Relaxed structures from a DFT study of Be on Ga's site next to a vacancy of Sb in GaSb (F-43m)

They can include metastable forms, forms that only their symmetry keeps from distorting, and reference structures, such as a clean host or a free molecule. Many lattices were held, and may come from another functional. Learned potentials proposed many of the starting structures, and made any amorphous part.

A supercell with the defect (1 Be, 31 Ga and 31 Sb atoms), relaxed in r2SCAN:
63
Lattice="0.0002 0 -12.2639 12.2651 0 -0.0002 0 -12.2653 0" pbc="T T T"
Ga 12.257 -6.13 -12.258
Ga 6.142 -6.06 -12.193
Ga 3.083 -3.078 -12.24
Ga 9.144 -3.078 -12.234
Sb 7.609 -10.689 -10.774
Sb 1.514 -10.715 -10.748
Sb 4.603 -7.651 -10.727
Sb 10.703 -7.633 -10.714
Sb 1.518 -4.593 -10.711
Sb 10.758 -1.58 -10.733
Sb 4.622 -1.54 -10.679
Sb 7.602 -4.428 -10.551
Ga 9.386 -12.038 -9.42
Ga 3.057 -12.232 -9.228
Ga 0.002 -9.166 -9.216
Ga 6.104 -9.184 -9.164
Ga 3.09 -6.098 -9.196
Ga 9.183 -6.064 -9.171
Ga 0 -3.082 -9.116
Ga 6.22 -2.677 -8.828
Sb 4.625 -10.784 -7.656
Sb 1.558 -7.66 -7.651
Sb 7.668 -7.654 -7.667
Sb 1.574 -1.539 -7.656
Sb 10.759 -10.727 -7.615
Sb 10.684 -4.557 -7.582
Sb 4.628 -4.537 -7.645
Ga 6.227 -0.38 -6.532
Ga 3.084 -9.223 -6.12
Ga 9.144 -9.227 -6.118
Ga 12.239 -6.159 -6.13
Ga 6.157 -6.1 -6.129
Ga 3.035 -3.119 -6.078
Ga 0.001 -0.079 -6.113
Be 9.528 -3.397 -5.8
Sb 7.603 -10.915 -4.774
Sb 7.724 -4.539 -4.66
Sb 4.63 -1.554 -4.663
Sb 1.52 -10.751 -4.603
Sb 4.624 -7.666 -4.606
Sb 10.696 -7.692 -4.59
Sb 1.494 -4.639 -4.56
Sb 10.684 -1.615 -4.641
Ga 6.145 -9.274 -3.142
Ga 12.258 -9.203 -3.068
Ga 3.08 -6.144 -3.056
Ga 9.167 -6.119 -3.077
Ga 6.156 -3.07 -3.099
Ga 3.093 -0.005 -3.102
Ga 9.182 -0.027 -3.133
Ga 12.239 -3.069 -3.04
Sb 10.703 -10.747 -1.566
Sb 4.604 -10.738 -1.55
Sb 1.528 -7.666 -1.531
Sb 7.636 -7.652 -1.549
Sb 4.622 -4.592 -1.533
Sb 10.696 -4.606 -1.504
Sb 1.558 -1.547 -1.539
Sb 7.668 -1.533 -1.544
Ga 0.001 -12.247 -0.034
Ga 3.071 -9.19 -0.011
Ga 9.206 -9.164 -0.035
Ga 6.104 -0.034 -0.014

A supercell with the defect (1 Be, 31 Ga and 31 Sb atoms), relaxed in HSE06:
63
Lattice="0.0002 0 -12.2639 12.2651 0 -0.0002 0 -12.2653 0" pbc="T T T"
Ga 12.258 -6.13 -12.256
Ga 6.148 -6.053 -12.187
Ga 3.086 -3.078 -12.236
Ga 9.139 -3.081 -12.229
Sb 1.509 -10.709 -10.755
Sb 7.606 -10.683 -10.779
Sb 4.604 -7.648 -10.729
Sb 10.699 -7.628 -10.714
Sb 1.519 -4.593 -10.71
Sb 10.768 -1.585 -10.741
Sb 4.618 -1.532 -10.68
Sb 7.594 -4.411 -10.533
Ga 9.423 -12.009 -9.453
Ga 3.047 -12.228 -9.234
Ga 0.004 -9.158 -9.216
Ga 6.104 -9.182 -9.163
Ga 3.094 -6.096 -9.193
Ga 9.179 -6.06 -9.167
Ga 0.001 -3.086 -9.111
Ga 6.198 -2.653 -8.801
Sb 4.619 -10.784 -7.665
Sb 1.562 -7.658 -7.651
Sb 7.667 -7.654 -7.665
Sb 1.574 -1.54 -7.657
Sb 10.768 -10.721 -7.613
Sb 10.684 -4.559 -7.574
Sb 4.626 -4.538 -7.637
Ga 6.204 -0.401 -6.552
Ga 3.086 -9.226 -6.121
Ga 9.14 -9.232 -6.117
Ga 12.24 -6.164 -6.128
Ga 6.16 -6.1 -6.123
Ga 3.028 -3.123 -6.075
Ga 0.001 -0.086 -6.111
Be 9.536 -3.404 -5.793
Sb 7.595 -10.931 -4.789
Sb 7.733 -4.539 -4.659
Sb 4.627 -1.561 -4.663
Sb 1.52 -10.753 -4.605
Sb 4.623 -7.667 -4.606
Sb 10.695 -7.698 -4.592
Sb 1.49 -4.643 -4.556
Sb 10.683 -1.623 -4.64
Ga 6.149 -9.278 -3.148
Ga 12.259 -9.207 -3.069
Ga 3.082 -6.146 -3.052
Ga 9.171 -6.123 -3.075
Ga 6.16 -3.073 -3.099
Ga 3.096 -0.007 -3.104
Ga 9.179 -0.03 -3.138
Ga 12.239 -3.071 -3.035
Sb 4.605 -10.736 -1.552
Sb 10.699 -10.748 -1.571
Sb 1.526 -7.666 -1.532
Sb 7.635 -7.651 -1.549
Sb 4.623 -4.591 -1.532
Sb 10.694 -4.606 -1.501
Sb 1.563 -1.548 -1.541
Sb 7.668 -1.533 -1.544
Ga 0.004 -12.248 -0.042
Ga 3.073 -9.187 -0.013
Ga 9.206 -9.161 -0.038
Ga 6.105 -0.034 -0.017

A supercell with the defect (1 Be, 31 Ga and 31 Sb atoms), relaxed in PBEsol:
63
Lattice="0.0002 0 -12.2639 12.2651 0 -0.0002 0 -12.2653 0" pbc="T T T"
Ga 12.257 -6.13 -12.26
Ga 6.144 -6.059 -12.193
Ga 3.083 -3.082 -12.241
Ga 9.14 -3.08 -12.23
Sb 7.606 -10.681 -10.78
Sb 1.515 -10.716 -10.748
Sb 4.605 -7.651 -10.729
Sb 10.703 -7.631 -10.714
Sb 1.516 -4.592 -10.711
Sb 10.758 -1.583 -10.734
Sb 4.625 -1.547 -10.681
Sb 7.593 -4.423 -10.546
Ga 9.376 -12.042 -9.419
Ga 3.065 -12.23 -9.23
Ga 0 -9.167 -9.217
Ga 6.103 -9.184 -9.161
Ga 3.091 -6.098 -9.2
Ga 9.183 -6.061 -9.171
Ga 0.001 -3.082 -9.111
Ga 6.222 -2.67 -8.822
Sb 1.56 -7.659 -7.652
Sb 7.671 -7.652 -7.668
Sb 1.582 -1.539 -7.659
Sb 4.627 -10.783 -7.648
Sb 10.76 -10.728 -7.615
Sb 10.686 -4.56 -7.578
Sb 4.625 -4.534 -7.648
Ga 6.231 -0.382 -6.536
Ga 3.084 -9.221 -6.117
Ga 9.141 -9.231 -6.118
Ga 12.24 -6.166 -6.128
Ga 6.158 -6.097 -6.132
Ga 3.031 -3.123 -6.074
Ga 0.001 -0.085 -6.116
Be 9.54 -3.406 -5.791
Sb 7.595 -10.918 -4.778
Sb 7.724 -4.534 -4.664
Sb 4.628 -1.549 -4.668
Sb 1.517 -10.752 -4.605
Sb 4.628 -7.664 -4.607
Sb 10.693 -7.695 -4.591
Sb 1.489 -4.643 -4.556
Sb 10.685 -1.618 -4.639
Ga 6.147 -9.273 -3.142
Ga 12.257 -9.203 -3.068
Ga 3.085 -6.144 -3.055
Ga 9.166 -6.118 -3.081
Ga 6.159 -3.065 -3.102
Ga 3.093 -0.001 -3.102
Ga 9.183 -0.025 -3.136
Ga 12.238 -3.071 -3.034
Sb 10.703 -10.747 -1.567
Sb 7.636 -7.648 -1.552
Sb 4.605 -10.736 -1.55
Sb 1.53 -7.665 -1.533
Sb 4.627 -4.589 -1.535
Sb 10.691 -4.607 -1.503
Sb 1.56 -1.547 -1.54
Sb 7.671 -1.53 -1.546
Ga 0 -12.247 -0.033
Ga 3.07 -9.19 -0.011
Ga 9.207 -9.161 -0.037
Ga 6.105 -0.035 -0.014

A supercell with the defect (1 Be, 31 Ga and 31 Sb atoms), relaxed in RPBE:
63
Lattice="0.0002 0 -12.2639 12.2651 0 -0.0002 0 -12.2653 0" pbc="T T T"
Ga 6.147 -6.048 -12.183
Ga 3.089 -3.086 -12.231
Ga 9.138 -3.086 -12.225
Sb 7.599 -10.696 -10.765
Sb 1.513 -10.72 -10.745
Sb 4.607 -7.653 -10.727
Sb 10.698 -7.629 -10.714
Sb 1.507 -4.592 -10.709
Sb 4.651 -1.57 -10.653
Sb 10.746 -1.585 -10.721
Sb 7.583 -4.398 -10.521
Ga 9.309 -12.106 -9.354
Ga 3.08 -12.228 -9.233
Ga 6.096 -9.192 -9.152
Ga 12.256 -9.17 -9.216
Ga 3.097 -6.088 -9.203
Ga 9.178 -6.055 -9.175
Ga -0.001 -3.075 -9.106
Ga 6.299 -2.597 -8.751
Sb 1.566 -7.661 -7.652
Sb 7.674 -7.655 -7.67
Sb 4.648 -4.507 -7.669
Sb 1.594 -1.538 -7.66
Sb 4.654 -10.812 -7.625
Sb 10.748 -10.739 -7.611
Sb 10.666 -4.538 -7.576
Ga 6.311 -0.451 -6.609
Ga 3.09 -9.234 -6.114
Ga 9.139 -9.235 -6.112
Ga 12.232 -6.158 -6.139
Ga 6.155 -6.091 -6.147
Ga 3.045 -3.125 -6.072
Ga 0 -0.091 -6.123
Be 9.512 -3.38 -5.818
Sb 7.586 -10.943 -4.801
Sb 7.718 -4.509 -4.69
Sb 10.665 -1.62 -4.66
Sb 4.652 -1.527 -4.695
Sb 1.508 -10.754 -4.605
Sb 4.632 -7.661 -4.612
Sb 10.688 -7.689 -4.591
Sb 1.489 -4.641 -4.558
Ga 6.148 -9.283 -3.154
Ga 3.099 -12.262 -3.112
Ga 12.253 -9.197 -3.067
Ga 3.086 -6.142 -3.057
Ga 9.152 -6.103 -3.095
Ga 6.155 -3.049 -3.11
Ga 9.178 -0.022 -3.142
Ga 12.23 -3.061 -3.042
Sb 10.698 -10.748 -1.568
Sb 7.632 -7.647 -1.553
Sb 4.608 -10.738 -1.547
Sb 1.532 -7.665 -1.533
Sb 4.632 -4.585 -1.539
Sb 10.687 -4.606 -1.508
Sb 1.566 -1.547 -1.539
Sb 7.674 -1.528 -1.543
Ga 12.256 -12.25 -0.03
Ga 3.069 -9.191 -0.01
Ga 9.2 -9.168 -0.03
Ga 12.253 -6.131 -0.003
Ga 6.097 -0.044 -0.006
